DFT results

A neutral Fe vacancy (12-fold site) in ScW2Fe9 (R-3m) (36-atom cell) was studied in DFT (PBEsol), where its density of states within about 0.4 eV of the Fermi energy equals 1.267 states/eV per atom, its spin polarisation near the Fermi level equals -1.02 %, its total magnetic moment per cell equals 26.25 μB and its largest local spin magnetic moment μ_spin equals 1.687 μB.